First-principles data

BLYP predicts that neutral antisite Al on the Ag sublattice in AgCu2Al2 (P4/mbm) (40-atom cell, from the pure elements) (remark: doubtful: it includes the strain energy of another functional's geometry) has a defect formation energy of 0.33 eV.